LDA run on SrMgSe2 [R-3m], (10-10) slab, 9.5 Å film (remark: doubtful: it includes the strain energy of another functional's geometry) finished: surface energy γ = 0.84 J m-2
BEEF-vdW run on thortveitite (Sc2Si2O7) [C2/m], V substituting for Si, 1 in 8 finished: theoretical HOMO-LUMO energy gap ΔE_HL = 0.363 eV
TM run on Mg5Zn3 [C2/m], Ga substituting for Zn (next to 8 Mg and 4 Zn), 1 in 12 (remark: doubtful: it includes the strain energy of another functional's geometry) finished: energy of substitution = -0.18 eV
GGA-PBEsol run on Sc2NiAs, (010) film, about 9 Å thick (on the ordered crystal's own axes), with Pt for the outermost Ni finished: near-Fermi-level density of states (DOS, window half-width ≈ 0.2 eV) = 0.792 states/eV per atom, spin polarization near E_F = 9.81 %, highest spin moment of any atom = 0.183 μ_B
MACE-MPA-0 (machine-learned potential) run on Ba4Rh2Ag [I-42d], In-on-Ag substitution, 1 in 4 finished: energy of substitution = 0.34 eV
SevenNet-0 (machine-learned potential) run on Pb4CdS3Se2 [R3m], (11-20) slab, 8.3 Å film finished: surface energy γ = 0.17 J m-2
r²SCAN run on Ni2Cu2Al3 [R3m], Pd-on-Ni substitution (site 2 of 2), 25% Pd finished: near-Fermi-level density of states (DOS, window half-width ≈ 0.4 eV) = 0.468 states/eV per atom
WC run on Al2O3 (alumina) [Pbcn], vanadium-on-Al substitution, 12.5% V finished: theoretical HOMO-LUMO energy gap ΔE_HL = 0.119 eV
LDA run on Cs4IrO4 [C2/m] (remark: doubtful: the smearing may have much effect on the result) finished: magnetic moment per atom = 0.27 Bohr magnetons per atom
r²SCAN run on TaNb2MoCo12 [I4mm], neutral vacant Co site (site 2 of 4), 32-atom cell finished: mean outward NN displacement Δr around the defect = -0.010 Å, maximum host-atom displacement = 0.090 Å
GGA-PBEsol run on Pd3In7 [Im-3m], Pt substituting for Pd, 1 in 12 finished: near-Fermi-level density of states (DOS, window half-width ≈ 0.4 eV) = 0.227 states/eV per atom
GGA-PBEsol run on ordered HgGeP1.5As0.5 [C2], Se-on-P substitution (site 2 of 2), 1 in 12 (remark: doubtful) finished: energy of substitution = 0.02 eV